Computed values

orthorhombic ordered Sc₀.₆In₀.₄N(010) slab in Immm, slab thickness = 6.9 Å by RPBE => electron affinity (EA) 2.9 eV
CdZn2S3 in I-4m2, (100) surface, 5.9 Å film by HSE06@PBE => electron affinity (EA) 3.6 eV